First-principles data

beta-germanium nitride(0001), 6.2 Å thin film / HSE06 / calculated band gap: 2.35 eV
Cs2CdSe2O6 (R-3m, rhombohedral) / rSCAN / calculated band gap: 4.43 eV
InGaSe2 (P-3m1) / LDA / calculated band gap: 0.21 eV
AlInO3 (R3c, rhombohedral) / LDA / calculated band gap: 2.45 eV
L10 AuAg (P4/mmm), (110) surface, 10.3 Å film / PBE / calculated band gap: 0.00 eV
zinc-blende GaN (F-43m), (110) surface, 7.9 Å film / PBEsol+D3(BJ) / calculated band gap: 1.61 eV [measured: bulk GaN (zincblende, F-43m): band gap = 3.3 eV (0 K)]
ordered AlP0.5As0.5 (R3m, rhombohedral) / AM05 / calculated band gap: 1.32 eV
RhCo (P63/mmc), (10-10) surface, 4.5 Å film / WC / calculated band gap: 0.00 eV